First-principles data

Within constrained RPA (on r2SCAN's bands without spin), CaNbSe3 (R-3) is found to have a Hund's exchange JH of the frontier d bands from constrained RPA of 0.22 eV, a ratio of the intersite electron-transfer energy cost to the hopping-induced orbital broadening of 0.84, a U/W (cRPA, frontier d bands) of 1.38 and a cRPA Hubbard U for the frontier d bands of 1.7 eV.
layered perovskite Sr2MoO4 was studied in constrained RPA (on r2SCAN's bands without spin), where its Hund's exchange JH of the frontier d bands from constrained RPA equals 0.29 eV, its ratio of the intersite electron-transfer energy cost to the hopping-induced orbital broadening equals 0.80, its U/W (cRPA, frontier d bands) equals 0.83 and its cRPA Hubbard U for the frontier d bands equals 3.1 eV.
Within constrained RPA (on r2SCAN's bands without spin), Li2RuNbO6 (R-3) is found to have a Hund's exchange JH of the frontier d bands from constrained RPA of 0.26 eV, a U/W (cRPA, frontier d bands) of 1.52 and a cRPA Hubbard U for the frontier d bands of 2.9 eV.